Calculated properties

AlNi (Pm$\bar{3}$m, no. 221), vacancy-assisted Pd migration, on the Al sublattice, in a pair with one Al vacancy / DFT-r2SCAN (remark: not checked against measurements) / vacancy–solute binding energy, positive for attraction: 0.27 eV
TaSi$_2$ (P6$_2$22, no. 180), vacancy-assisted Cu migration, on the Ta sublattice, in a pair with one Ta vacancy / optB86b-vdW on r2SCAN geometries (remark: not checked against measurements) / vacancy–solute binding energy, positive for attraction: 0.12 eV
Ti$_2$N (P4$_2$/mnm, no. 136), vacancy-assisted Pt migration, on the Ti sublattice, in a pair with one Ti vacancy / optB86b-vdW on r2SCAN geometries (remark: not checked against measurements) / vacancy–solute binding energy, positive for attraction: 0.59 eV
ZrN (Fm$\bar{3}$m, no. 225), vacancy-assisted Ag migration, on the N sublattice, in a pair with one N vacancy / RPBE on r2SCAN geometries (remark: not checked against measurements) / vacancy–solute binding energy, positive for attraction: 0.03 eV
MoSi$_2$ (I4/mmm, no. 139), vacancy-assisted Li migration, on the Si sublattice, in a pair with one Si vacancy / RPBE on r2SCAN geometries (remark: not checked against measurements; may not be converged with the cell's size) / vacancy–solute binding energy, positive for attraction: -0.56 eV
MoC (P$\bar{6}$m2, no. 187), vacancy-assisted Al migration, on the C sublattice, in a pair with one C vacancy / DFT-r2SCAN (remark: not checked against measurements) / vacancy–solute binding energy, positive for attraction: 0.31 eV
AlTi$_2$N (P6$_3$/mmc, no. 194), vacancy-assisted Cu migration, on the Al sublattice, in a pair with one Al vacancy / RPBE on r2SCAN geometries (remark: not checked against measurements) / vacancy–solute binding energy, positive for attraction: -0.06 eV
NbB$_2$ (P6/mmm, no. 191), vacancy-assisted Ru migration, on the Nb sublattice, in a pair with one Nb vacancy / DFT-r2SCAN (remark: not checked against measurements; the ideal crystal is unstable in this method) / vacancy–solute binding energy, positive for attraction: -0.02 eV
RuAl (Pm-3m), Co migration by the vacancy mechanism, on Al's site, paired with a vacancy of Al / RPBE on r2SCAN geometries (remark: not checked against measurements; the vacancy wasn't relaxed in its final electronic state) / vacancy–solute binding energy, positive for attraction: 0.07 eV
Al$_2$Cu (I4/mcm, no. 140), vacancy-assisted W migration, on the Al sublattice, in a pair with one Al vacancy / DFT-r2SCAN (remark: not checked against measurements) / vacancy–solute binding energy, positive for attraction: 0.24 eV
Ta2N (P-31m), Mn migration by the vacancy mechanism, on Ta's site, paired with a vacancy of Ta / DFT-r2SCAN (remark: not checked against measurements) / vacancy–solute binding energy, positive for attraction: 0.14 eV
Ti2CN (I41/amd), Al migration by the vacancy mechanism, an ordered alloy, on Ti's site, paired with a vacancy of Ti / PBEsol on r2SCAN geometries (remark: not checked against measurements) / vacancy–solute binding energy, positive for attraction: 0.02 eV